First-principles data

TlCu3In6SiTe13 (space group R3) | r²SCAN+rVV10 | bulk modulus K 29 GPa